[a mean-field microkinetic model on optB88-vdW//rev-vdW-DF2 (worse than guessing on published processes)] thermal ALD of CuAl2 on Al-terminated θ-CuAl2(001) from [Cu(Me-amd)]2, then AlH3(N(CH3)3), doses: 10 Pa for 2 s then 100 Pa for 10 s, with 5 s purges, Me-amd: N,N'-dimethylacetamidinate (remark: this model missed its lab check; growth from the precursor alone may be false; the precursor already loosens a ligand as it lands; the model has no sink for the precursor's carbon, so any that stays limits growth; saturation is unsure, as dense layers rebuild the surface; the cycles deposit an excess of the co-reactant's metal, off the film's composition, with solid C favoured; the co-reactant alone keeps depositing its own metal; not yet steady): net GPC (Cu, 200 °C) = 0.56 atoms/nm²
[HSE06] baddeleyite-type hafnium(IV) oxide, Cu–Y complex (Cu_i–Y_Hf), charge -1, spin 1/2, about C1 symmetry, nucleus: Cu with 3 O at 1.94 to 2.19 Å and 4 Hf at 2.57 to 2.75 Å, part of the defect and with the most spin (remark: transition-metal guests' couplings missed their lab check; this charge is never the stable one): A_iso(⁶³Cu) = 2027 MHz, dipolar ⁶³Cu hyperfine coupling A_dip (A∥ = A_iso + 2A_dip) = 40.5 MHz
[ωB97M-V/SMD//B3LYP-D4] second intermediate in the aqueous cleavage of the Si-O bond of Si(CH3)F2-OSiH3 (a cluster model of a low-k organosilicate) by acid hydrolysis with H3O⁺, 3 further explicit waters, etchant at 1 mol/L, associative path; at this point: adduct: Si(central)–O(leaving) Wiberg index = 0.33, intrinsic atomic orbital (IAO) charge on the Si center = 1.91 e, IAO atomic charge on the departing O atom = -0.84 e
[HSE06 ΔSCF on r²SCAN+rVV10 geometries] fluorinated wurtzite ZnO(10-10) with 11.9 F per nm², Cl atom (bonded to 2 Zn of the surface) of reacted SiCl4 (split into Cl3Si (on O) and Cl (on Zn)), coverage 0.75 × 10¹⁴ cm⁻² (remark: its lab check passed, but had no case like this; the surface is metastable, as it has a lower form; other products may be lower): Cl 2p3/2 BE (vs. E_vac of the adsorbate-free surface, one-point calibration to experiment) = 205.73 eV